Simulation summary

formula  system  theory  remark  result
the reaction Rh(C2H4)2(Cp)* → Rh(cyclo[CCHCHCHCH])(C2H4)2* + H* on Rh(211) precovered with 7.3 CO per nm²  1.78 nm² cell  harmonic transition-state theory on optB88-vdW//rev-vdW-DF2  the same calculation in rev-vdW-DF2 missed its lab check on clean surfaces' barriers; an adsorbate's ring lies on the surface, and has nearly left its metal; an adsorbed state may be short-lived; may be too fast, as any rise to the separated fragments isn't counted  decadic logarithm of the forward rate coefficient in s⁻¹ at 200 °C 8.6; decadic logarithm of the forward rate coefficient in s⁻¹ at 300 °C 9.5; decadic logarithm of the forward rate coefficient in s⁻¹ at 400 °C 10.1
elementary step CHCHCHC* + * → CCHCHC* + H* on Ir(100)  -  harmonic transition-state theory on RPBE//rev-vdW-DF2  -  decadic logarithm of the forward rate coefficient in s⁻¹ at 200 °C 8.1; decadic logarithm of the forward rate coefficient in s⁻¹ at 300 °C 9.1; decadic logarithm of the forward rate coefficient in s⁻¹ at 400 °C 9.7; 300 °C reverse rate constant per site at unit coverages, log10(k/s⁻¹) 6.3
HI* dissociation into H* and I* on CO-covered Mo(110) (CO coverage 12.5 nm⁻²)  surface cell area 1.12 nm²  harmonic transition-state theory on r²SCAN+rVV10//rev-vdW-DF2  the same calculation in rev-vdW-DF2 missed its lab check on clean surfaces' barriers; the saddle is mainly another motion than the bond's breaking  decadic logarithm of the forward rate coefficient in s⁻¹ at 200 °C 7.3; decadic logarithm of the forward rate coefficient in s⁻¹ at 300 °C 8.0; decadic logarithm of the forward rate coefficient in s⁻¹ at 400 °C 8.5; 300 °C reverse rate constant per site at unit coverages, log10(k/s⁻¹) -6.4; log10 of the reactive sticking coefficient at 300 °C, neglecting site blocking by the layer -4.7
the reaction HCOOH* → CHOH* + O* on Ru(0001) precovered with 1.3 cod per nm²  1.59 nm² cell, cod: 1,5-cyclooctadiene  harmonic transition-state theory on RPBE//rev-vdW-DF2  -  decadic logarithm of the forward rate coefficient in s⁻¹ at 200 °C 3.2; decadic logarithm of the forward rate coefficient in s⁻¹ at 300 °C 4.8; decadic logarithm of the forward rate coefficient in s⁻¹ at 400 °C 5.9
the reaction SiCl4* → SiCl3* + Cl* on Si-terminated Mo3Si(110) precovered with 14.8 F per nm²  1.35 nm² cell  harmonic transition-state theory on rev-vdW-DF2  this method missed its lab check on clean surfaces' barriers; the surface itself rearranges; the layer has a lower arrangement that the search missed; the barrier may be too high, as the path starts above the reactants' lowest state; the layer rearranges into a higher form than its reference, and a lower one may exist; may include a further rebuilding of the surface; no saddle was found on the path  decadic logarithm of the forward rate coefficient in s⁻¹ at 200 °C -11.2; decadic logarithm of the forward rate coefficient in s⁻¹ at 300 °C -7.0; decadic logarithm of the forward rate coefficient in s⁻¹ at 400 °C -4.0
Al(C2H5)* → Al* + C2H5* on the Al/Ru-terminated RuAl(110) surface  -  harmonic transition-state theory on r²SCAN+rVV10//rev-vdW-DF2  the same calculation in rev-vdW-DF2 missed its lab check on barriers; the slab's lower magnetic state isn't used  decadic logarithm of the forward rate coefficient in s⁻¹ at 200 °C 2.7; decadic logarithm of the forward rate coefficient in s⁻¹ at 300 °C 4.3; decadic logarithm of the forward rate coefficient in s⁻¹ at 400 °C 5.5; 300 °C reverse rate constant per site at unit coverages, log10(k/s⁻¹) 5.8
the reaction SiHOC(CF3)(CHC(CF3)(O))* → SiOC(CF3)(CHC(CF3)(O))* + H* on Cu(111)  -  harmonic transition-state theory on optB88-vdW//rev-vdW-DF2  the same calculation in rev-vdW-DF2 missed its lab check on barriers; a lower path, on which other bonds change too, may exist  decadic logarithm of the forward rate coefficient in s⁻¹ at 200 °C 6.3; decadic logarithm of the forward rate coefficient in s⁻¹ at 300 °C 7.6; decadic logarithm of the forward rate coefficient in s⁻¹ at 400 °C 8.4; 300 °C reverse rate constant per site at unit coverages, log10(k/s⁻¹) 9.8
CHCNH2* → CHCNH* + H* step on the (101) face of Al/Cu-terminated θ-CuAl2  -  harmonic transition-state theory on r²SCAN+rVV10//rev-vdW-DF2  the same calculation in rev-vdW-DF2 missed its lab check on barriers; the surface itself rearranges  decadic logarithm of the forward rate coefficient in s⁻¹ at 200 °C -0.4; decadic logarithm of the forward rate coefficient in s⁻¹ at 300 °C 1.8; decadic logarithm of the forward rate coefficient in s⁻¹ at 400 °C 3.4; 300 °C reverse rate constant per site at unit coverages, log10(k/s⁻¹) 0.8; log10 of the reactive sticking coefficient at 300 °C 0.0